DFT results

crystal & symmetry & case & functional & remark & result \\
\hline
amorphous Al$_{2}$O$_{3}$ with 7.2 OH groups/nm² & - & surface Al atom (bonded to 4 O, and to O of the adsorbate; 1.8 Å below the adsorbate-free surface's top heavy atom) beside reacted CF3COOH (split into C2F3O2 (on Al) and H (on O)), coverage 0.90 per nm² & r²SCAN+rVV10 & one small patch, and a learned potential made the glass; the surface is metastable, as it has a lower form; other products may be lower & shortest Al-O bond distance 1.80 Å; max. Al-O bond distance 1.94 Å; Al–O(ads) bond length 1.87 Å \\
a single Mo adatom on Cu(100) under 3% of biaxial compression & - & - & transition-state theory on RPBE with r²SCAN+rVV10's prefactor & not checked against measurements & adatom hop rate per path along the easy diffusion direction at 25 °C 570000 s⁻¹; adatom hop rate per path along the easy diffusion direction at 100 °C 1.2e+07 s⁻¹; adatom hop rate per path along the easy diffusion direction at 250 °C 4.1e+08 s⁻¹; adatom hop rate per path along the easy diffusion direction at 400 °C 2.8e+09 s⁻¹ \\
a-InGaZnO$_{4}$ obtained at a quenching rate of 270 K ps⁻¹ & - & In atom (neighbours O at 2.13, 2.13, 2.14, 2.16, 2.30 and 2.42 Å; nearest metal Zn at 3.01 Å), defect-free, quenched sample 4 & r²SCAN ΔSCF & not checked against measurements; a learned potential made the glass & In 3d XPS binding energy shift vs. the mean over In atoms in the defect-free film 0.00 eV \\
HfSiO$_{4}$ (hafnium silicate) & I4$_{1}$/amd & Sb atom occupying a Hf lattice site, charge +1, atom: O with 1 Si at 1.66 Å, 1 Sb at 2.05 Å and 1 Hf at 2.31 Å, 2.0 Å from the defect & r2SCAN meta-GGA & - & ground-state Bader charge of O -1.44 e; defect-induced change in the Bader charge on oxygen 0.04 e \\
ScIr$_{3}$B & Pm$\bar{3}$m & r2SCAN structure & r²SCAN + Boltzmann transport with a constant mean free path & this method missed its lab check & low-field ordinary Hall constant at 295 K (positive if hole-like) 0.377 ×10⁻¹⁰ m³/C \\
an isolated pair of neutral P and La atoms & - & lowest electronic state found, spin-unrestricted & scalar-relativistic r²SCAN & - & S² expectation value at an internuclear distance of 0.6 Å 2.01; S² expectation value at an internuclear distance of 0.7 Å 2.01; S² expectation value at an internuclear distance of 0.8 Å 2.01; S² expectation value at an internuclear distance of 0.9 Å 2.01; S² expectation value at an internuclear distance of 1 Å 2.01; S² expectation value at an internuclear distance of 1.1 Å 2.01 \\
surface reaction CH$_{3}$NHCH$_{2}$CH$_{2}$N(CH$_{3}$)CH$_{3}$_ads → CH$_{3}$N(CH$_{3}$)CH$_{2}$CH$_{2}$NCH$_{3}$_ads + H_ads on NiSi(111), Ni/Si termination & - & - & RPBE//rev-vdW-DF2 & - & intrinsic activation energy of the surface step, from the adsorbed reactant 0.61 eV; transition-state level on the energy profile, with the gas-phase reactant as zero 0.47 eV \\
B2 nickel monoaluminide & - & S atom occupying an Al lattice site & RPBE & not checked against measurements & relaxation volume ΔV$_{rel}$ 1.4 Å^3; biaxial strain coefficient of the formation energy, (001) plane, tensile strain positive -9 meV/%; slope of defect formation energy vs. axial tensile strain, uniaxial stress in the [100] direction -3 meV/% \\